Task: estimate the r2SCAN result for a (110)-oriented Au₂Ni surface (space group I4/mmm) (10.0 Å film).
Answer: density of states within about 0.2 eV of the Fermi energy 1.157 states/eV per atom

Task: estimate the r2SCAN+D3(BJ)-ATM result for palladium substituting for titanium in tetragonal strontium titanate (space group I4/mcm) (1 in 8).
Answer: substitution energy 9.1 eV